Computed values

Calculations on Na6Ni3Si34 (space group R-3m) (temperature: 300, mass of: Na, mass: 28.1) with Boltzmann equation in the hybrid HSE06, with Na's mass set to 28.1 yield a mean width of the phonons, as a share of their frequency, at 300 K by the Boltzmann equation in HSE06, with one element's mass changed of 0.92 %, a share of the lattice thermal conductivity that is tunnelling between modes at 300 K by the Boltzmann equation in HSE06, with one element's mass changed of 6.06 %, a share of the heat-carrying phonons' scattering that is by four-phonon collisions at 300 K by the Boltzmann equation in HSE06, with one element's mass changed of 10.9 % and a free path beyond which half of the heat is carried at 300 K by the Boltzmann equation in HSE06, with one element's mass changed of 113.6 nm.
Calculations on ScCr(BO3)2 (space group R-3) (temperature: 300, mass of: Sc, mass: 96.0) with Boltzmann equation in the hybrid HSE06, with Sc's mass set to 96 yield a mean width of the phonons, as a share of their frequency, at 300 K by the Boltzmann equation in HSE06, with one element's mass changed of 0.79 %, a share of the lattice thermal conductivity that is tunnelling between modes at 300 K by the Boltzmann equation in HSE06, with one element's mass changed of 1.48 %, a share of the heat-carrying phonons' scattering that is by four-phonon collisions at 300 K by the Boltzmann equation in HSE06, with one element's mass changed of 2.8 % and a free path beyond which half of the heat is carried at 300 K by the Boltzmann equation in HSE06, with one element's mass changed of 73.7 nm.
Calculations on MgMnO2 (space group #166) (temperature: 300, grain: 20, mass of: Mn, mass: 24.3) with Boltzmann equation in the hybrid HSE06, with Mn's mass set to 24.3 yield a mean width of the phonons, as a share of their frequency, at 300 K by the Boltzmann equation in HSE06, with one element's mass changed of 1.63 %, a share of the lattice thermal conductivity that is tunnelling between modes at 300 K by the Boltzmann equation in HSE06, with one element's mass changed of 2.25 %, a share of the heat-carrying phonons' scattering that is by four-phonon collisions at 300 K by the Boltzmann equation in HSE06, with one element's mass changed of 15.2 % and a free path beyond which half of the heat is carried at 300 K by the Boltzmann equation in HSE06, with one element's mass changed of 16.9 nm.